First-principles data

loss of one F atom from adsorbed Al(CH₃)F₂ to the Al/Ru-terminated RuAl(110) surface, leaving Al(CH₃)F* and F* by r²SCAN+rVV10//rev-vdW-DF2 (remark: this method puts whole depositions too far uphill; the slab's lower magnetic state isn't used) => reaction energy relative to isolated adsorbed species, without coadsorbate interactions 0.61 eV
aqueous conversion of [WOF(OH)3]⁻ (distorted trigonal bipyramidal, doublet) to [WOF(OH)3(H2O)]⁻ (octahedral, doublet), liquid water as the balancing species by ωB97M-V/SMD//B3LYP-D4 with no outer waters (remark: not checked against measurements) => Gibbs energy change under standard-state conditions at 25 °C 7.0 kJ/mol
acid hydrolysis of the Si–C bond in the low-k organosilicate cluster model Si(OH)₃-CH₃ by aqueous H₃O⁺, 1 further explicit water, etchant at 1 mol/L, dissociative path by ωB97M-V/C-PCM//B3LYP-D4 (remark: this method missed its lab check; in ωB97M-V/SMD it lies below a neighboring minimum, so is no barrier from that side; with so few waters the separated reactants lie too high, so the etchant seems too reactive) => ΔG‡(TS2, H transfer) measured from the separated reactants at 25 °C 118.9 kJ/mol
monoclinic hafnium dioxide (P2₁/c, no. 14), complex formed by substitutional aluminum on the hafnium site and substitutional sulfur on the oxygen site (Al(Hf)–S(O)), charge -1, on the O site with 4 Hf at 2.14 to 2.25 Å, atom: Hf with 6 O at 2.02 to 2.25 Å and 1 S at 2.48 Å, 2.5 Å from the defect by r2SCAN => net Bader charge on Hf in the ground state 2.58 e, Bader charge difference Δq of Hf (defective minus pristine crystal) -0.07 e
breaking of the tin-oxygen (Sn-O) bond of the SnO₂ model cluster Sn(OH)₃-OSn(OH)₃ by ethanedioic acid in water, 3 added explicit waters, c(etchant) = 1 mol/L, via initial addition of the new group to the metal by ωB97M-V/SMD//B3LYP-D4 (remark: this method missed its lab check; includes the metal's uptake of water; the metal may hold too few waters; forms with a further bridge, which can be much lower, were left out) => electronic energy of the pre-reaction complex with respect to the separated reactants -162.5 kJ/mol, ΔE_elec of TS1 (Sn-O formation) vs. separated reactants -159.8 kJ/mol, electronic energy of the first intermediate (bond intact, new non-water ligand on the metal) relative to the separated reactants -186.1 kJ/mol, E_el(TS2, Sn–O forming) − E_el(separated reactants) -176.1 kJ/mol, ΔE_elec (separated reactants → Int2, bond intact, new metal-bound group other than H2O) -239.5 kJ/mol
Ir(111), with a quarter layer of O in fcc hollows (2×2), band of the C-H stretch of CH bonded to two C and Ru (5 modes per cell) at the reacting site after the step RuCp2 → Ru(C5H5)* + C5H5*, 1.0 nm² cell by rev-vdW-DF2 (remark: the product may have lower forms) => average length of the stretching bonds 1.089 Å
activated complex in the gas-phase protolytic reaction between GeH₄ and CH₃C(O)OH that yields GeH₃OC(CH₃)(O) and H₂, reaction path with spin multiplicity 1 by ωB97X-D3(BJ) => imaginary-mode wavenumber (magnitude) 1053 cm^-1, length of the additional Ge-H bond between the two reactants 2.31 Å, order of the additional germanium-hydrogen bond between the two reacting species from Mayer analysis 0.14, total Hirshfeld charge of the reactant 1 fragment 0.07 e
hafnium mononitride (Fm3̄m, no. 225), free-standing (100) slab, 0.23 nm thick,, 1 monolayer by PBEsol on rescaled r²SCAN geometries (remark: this method missed its lab check on elements' work functions) => work function 4.03 eV
scandium replacing one host atom in the outermost plane of the molybdenum (100) surface by BEEF-vdW on rescaled rev-vdW-DF2 geometries (remark: the same calculation in rev-vdW-DF2 missed its lab check on pure metals; run without spin, though it may be magnetic) => E_sub (Sc replacing Mo, solid Sc and Mo as references) -1.67 eV, solute segregation energy (zero at the corresponding site 4.6 Å deep, negative where this site is more stable) -2.02 eV
α-AlF3 (R-3c), interstitial Mn by r²SCAN with HSE06 band edges (remark: a lower state may be missing; less sure for a partly filled d or f shell; the host's gap may be too narrow; the guest may have taken a host atom's site) => transition level (+1/−1) above E_v 8.73 eV, transition level (+1/−1) below E_c 1.78 eV
tetragonal P42/nmc HfO₂ with La and V substituting 6.25% and 6.25% of the cations, respectively, stress-free, Hf₂₈La₂V₂O₆₄ SQS supercell, one configuration by HSE06 (remark: not checked against measurements; the tetragonal cell is distorted, and is tetragonal only on average) => calculated band gap (counting any defect levels) 4.1 eV
amorphous In-Ga oxide (In:Ga = 1:5), O atom (bonded to 3 Ga; 2.53 Å from the defect) at an O vacancy holding one H (charge -1; as H on metal; the missing O was bonded to 3 Ga; nearest metals Ga at 1.4 Å, Ga at 1.9 Å, Ga at 2.0 Å, Ga at 3.2 Å and Ga at 3.5 Å) by r2SCAN (remark: such values missed their lab check; a learned potential made the glass; metals trap two of the electrons, and in HSE06 such forms are almost never as stable as charge +1) => ¹⁷O quadrupole coupling C_Q (eQV_zz/h) 3.54 MHz, asymmetry parameter of the nuclear quadrupole interaction 0.76
beta-silicon nitride, substitutional niobium on the silicon site (Nb(Si)), charge -1, spin 1, about Cs symmetry, nucleus: Si with 4 N at 1.67 to 1.78 Å, 2.84 Å from the atom with the most spin by DD-PBE0 on HSE06 geometries (remark: the isotropic part lacks core polarization) => isotropic hyperfine constant a(²⁹Si) -17.4 MHz, axial spin-dipolar term b of the ²⁹Si A-tensor (A∥ = a_iso + 2b) -0.43 MHz
gas-phase reaction W(CO)₅(PH₃)⁻ (weakly bound complex) → W(CO)₄(PH₃)⁻ + CO by ωB97M-V//ωB97X-D3(BJ) (remark: not checked against measurements) => E_diss at 0 K 0.76 eV
wurtzite gallium(III) nitride (P6₃mc, no. 186), complex formed by substitutional magnesium on the gallium site and a gallium vacancy (Mg(Ga)–V(Ga)), N↑ − N↓ equivalent to 2 μB at q = 0 and 3 μB at q = -1, higher-lying local minimum at q = 0 by HISS (remark: may be a broken-symmetry spin state; the spin is unsure; such values missed their lab check) => reorganization energy in charge state 0, from the optimized geometry of charge state -1 0.71 eV, Huang-Rhys parameter for charge state 0, from the relaxed geometry of charge state -1 18, ħω_eff, charge state q = 0, along the 0/-1 configuration coordinate 36 meV, reorganization energy in charge state -1, from the optimized geometry of charge state 0 0.64 eV, Huang-Rhys parameter for charge state -1, from the relaxed geometry of charge state 0 15, ħω_eff, charge state q = -1, along the 0/-1 configuration coordinate 36 meV
CH₃OH* on cod-precovered Ru(0001) (1.3 cod/nm²), 1.59 nm² cell, cod: 1,5-cyclooctadiene by r²SCAN+rVV10//rev-vdW-DF2 (remark: the same calculation in rev-vdW-DF2 missed its lab check on clean surfaces; the clean surface's cell may differ in width) => weakening of adsorption relative to the clean surface (positive if weaker) 0.17 eV
Q³ α-cristobalite SiO₂(101) surface (4.9 SiOH nm⁻²), band of the Si-O stretch of OH bonded to Hf and Si (one mode per cell) at the reacting site after the step O-HfCl3* + H2Se → O-HfCl2(SeH)* + HCl (earlier: HfCl4 binds at O-H and loses Cl as HCl), simulation cell of 1.6 nm² by r²SCAN+rVV10 (remark: the product may have lower forms) => average length of the stretching bonds 1.678 Å, axial component of the bond's Cartesian interatomic force constant 18.3 eV/Å²
RuCp2 adsorbed on Si(111), with one OH on each top Si atom, undissociated, 0.87 molecules/nm² by r²SCAN+rVV10 (remark: an idealized termination) => adsorption-induced deformation energy of the surface 0.23 eV, adsorbate preparation energy 0.02 eV, interaction energy between the deformed adsorbate and the deformed surface -0.86 eV, adsorption energy contribution from nonlocal vdW correlation -0.42 eV
interstitial H in amorphous SnO2, 156-atom sample no. 5 by HSE06 (relaxed in HSE06) + transition-state theory with r²SCAN prefactors (remark: a learned potential made the glass; the activation energy is too high, to judge by measurements on In-Ga-Zn oxides) => log₁₀ D_q (cm² s⁻¹), q = +1, at 100 °C -16.0, log₁₀ D_q (cm² s⁻¹), q = +1, at 200 °C -13.0, log₁₀ D_q (cm² s⁻¹), q = +1, at 300 °C -10.9, log₁₀ D_q (cm² s⁻¹), q = +1, at 400 °C -9.5
amorphous In-Zn oxide (In:Zn = 2:1), O atom (neighbours Zn at 1.91 Å (which has 5 O), Zn at 1.92 Å (4 O), In at 2.24 Å (4 O); 3.1 Å from the defect) at an O vacancy (charge 0; the missing O was bonded to 3 In; nearest metals In at 1.3 Å, In at 1.7 Å, In at 3.4 Å, Zn at 3.5 Å and In at 3.5 Å) by LAK on r²SCAN geometries (remark: such values missed their lab check; a learned potential made the glass; the structure isn't a minimum in HSE06; it may ionize in a larger cell; includes a lasting rearrangement of the glass) => ¹⁷O quadrupole coupling C_Q (eQV_zz/h) 2.29 MHz, asymmetry parameter of the nuclear quadrupole interaction 0.36
clean InAs(001)-β2(2×4), reaction Zn(C2H5)2(g) → ZnC2H5* + C2H5* (dissociative adsorption; ZnC2H5 goes to the As atom and C2H5 to the In atom) at a threefold atom at the trench's edge and the dimer atom that it bears (bare In and bare As), surface supercell of 2.96 nm² by rev-vdW-DF2//r²SCAN+rVV10 (remark: not checked against measurements) => E_ads before reaction (negative = bound) -0.79 eV, product energy referenced to the separated reactants -0.96 eV
copper dialuminide (I4/mcm, no. 140), C16-type structure, fully relaxed shear deformation in the (110)[001] system by r2SCAN (remark: past the first instability in r2SCAN) => interatomic distance of the Al-Al neighbours stretched most by the load at 24.5% strain in shear 3.107 Å
hydrogenated amorphous silicon (a-Si:H) containing 10% hydrogen (H₁₂Si₁₀₈ supercell), reaction Si-Si + HBr → Si-Br + H-Si of one molecule with one Si-Si bond, lowest value found among bonds of this type by rev-vdW-DF2 on r²SCAN+rVV10 geometries (remark: the same calculation in r2SCAN+rVV10 missed its lab check on reaction energies; a learned potential made the glass; some cells of the glass have a lower form) => overall reaction energy from the free gas molecule and guest-free glass to the product (negative if downhill) -1.55 eV
oxidative addition RhH(CO)₃(g) + CH₃CH₂I(g) → RhH(C₂H₅)I(CO)₃(g) by r²SCAN-D4//ωB97X-D3(BJ) (remark: the same calculation in ωB97M-V missed its lab check on transition metals' reaction enthalpies) => enthalpy change from reactants to products at 298 K -67.7 kJ/mol